Simulation summary

According to r2SCAN+D3(BJ), MgCaO2 in R-3m has a low-frequency dielectric constant of 12.